First-principles data

PBEsol gives orthorhombic In2RhLa(001) (Cmcm, No. 63) (11.9 Å thick layer) a work function of 3.95 eV.

PBEsol predicts that tetragonal UOS(100) (P4/nmm, No. 129) (9.4 Å thick layer) (remark: doubtful) has a work function of 4.36 eV.

r2SCAN gives rhombohedral Ni3Ir2(10-11) (R-3m, No. 166) (4.5 Å thick layer) a work function of 4.93 eV.

HSE06 predicts that hexagonal ZnAuLa2Si2(11-20) (P-6m2, No. 187) (4.3 Å thick layer) has a work function of 3.25 eV.

PBEsol gives orthorhombic VHfO4(100) (Pmmm, No. 47) (7.7 Å thick layer) a work function of 4.09 eV.

PBEsol+SOC gives tetragonal Ni2Nd2Mg(100) (P4/mbm, No. 127) (3.7 Å thick layer) a work function of 2.49 eV.

HISS gives the (100) surface of SrAu2ZnSn (I-4m2) (8.8 Å film) a work function of 3.90 eV.

HSE06 predicts that Z-phase CrNbN(110) (4.2 Å thick layer) has a work function of 3.78 eV.

r2SCAN+D3(BJ)-ATM gives hexagonal CuPt2(0001) (P63/mmc, No. 194) (19.7 Å thick layer) a work function of 5.73 eV.

r2SCAN predicts that a (010)-cut slab of CuSr2Ge2 (≈9-Å-thick layer with the outermost Sr substituted by Ba, indices in the ordered crystal's lattice basis) has a work function of 2.63 eV.

r2SCAN predicts that a (100) film of MnAl (about 8 Å thick (on the ordered crystal's own axes)) (remark: doubtful) has a work function of 4.65 eV.

HISS predicts that cubic AlAg2Y(110) (Fm-3m, No. 225) (11.9 Å thick layer) has a work function of 3.63 eV.